DFT results

monoclinic Ta<sub>4</sub>HfC<sub>5</sub> in C2/m, #12
functional: PBEsol
Hf-site bond length averaged over the 6 nearest neighbours: 2.268 Å

HfCo3P2 in P6/mmm
functional: revPBE
volume: 12.6 Å³ per atom

monoclinic Ge<sub>2</sub>SiC in Cm, #8
functional: r2SCAN+rVV10
remark: doubtful: it includes the strain energy of another functional's geometry
heat of formation: 0.48 eV per atom

1T-hafnium disulfide, biaxial ε<sub>∥</sub> = -3%, (0001) plane
functional: PBE+D3(BJ)
volume: 20.5 Å³ per atom

aluminium chloride, two-dimensional crystal, both in-plane lattice constants changed by -2%
functional: PET-MAD-S 1.6+D3(BJ) (machine-learned potential)
remark: without LO-TO splitting
highest optical phonon frequency at Γ: 503 cm⁻¹

trigonal Ge<sub>2</sub>Ga<sub>2</sub>O<sub>5</sub> in P-3m1, #164
functional: rev-vdW-DF2
heat of formation: -1.34 eV per atom

monoclinic BiSbS<sub>3</sub> in P2<sub>1</sub>/m, #11
functional: PBE+D3(BJ)
average distance from the S site to its first coordination shell: 2.816 Å

L10 MnGa
functional: r2SCAN
magnetic moment: 1.45 Bohr magnetons per atom

WMo3Ru4 in P-6m2
functional: MACE-MPA-0 (machine-learned potential)
C44: 71.42 GPa
VRH Poisson's ratio: 0.362
polycrystalline P-wave velocity: 5.645 km s⁻¹
S-wave velocity of the polycrystalline material: 2.627 km s⁻¹
elastic-constant Debye temperature T<sub>D</sub>: 357.7 K

orthorhombic PtAu<sub>4</sub> in Immm, #71
functional: PBE
remark: doubtful: it includes the strain energy of another functional's geometry
heat of formation: 0.05 eV per atom

TiPt<sub>2</sub>Se<sub>3</sub>S<sub>3</sub>, two-dimensional crystal
functional: HSEsol
remark: doubtful: the step to a band edge, which was taken from another method's bands, may not hold here
conduction band minimum below the vacuum level: 5.26 eV

tetragonal In<sub>4</sub>AlPSb<sub>4</sub> in P4mm, #99, at 2 gigapascals
functional: PBEsol
theoretical band gap: 0.00 eV